Calculated properties

| formula | symmetry | functional | remark | ΔH_f [eV atom⁻¹] | expt. |
|---|---|---|---|---|---|
| AlN4Y3 | No. 215 | DFT-PBE | - | -1.31 | - |
| ZrNbSi2 | Pmmm | DFT (LDA) | doubtful: it includes the strain energy of another functional's geometry | -0.49 | - |
| O5SiW | No. 6 | DFT-PBE | doubtful: it includes the strain energy of another functional's geometry | -2.17 | - |
| Cd4ZnO5 | I4/mmm | DFT-PBEsol | doubtful: it includes the strain energy of another functional's geometry | -1.09 | - |
| ordered Ga0.75Al0.25P0.5As0.5 | No. 8 | WC | doubtful: it includes the strain energy of another functional's geometry | -0.39 | - |
| beta′-MoO3 | - | optB88-vdW | doubtful: it includes the strain energy of another functional's geometry | -2.21 | MoO3 (orthorhombic MoO3 type, Pnma): formation enthalpy -180.3 kcal/mol (298 K) |
| zinc-blende GeC | F-43m | DFT-r2SCAN | - | 0.31 | - |
| MgZn5Bi4 | P-42m | PET-OMat-S (machine-learned potential) | - | 0.20 | - |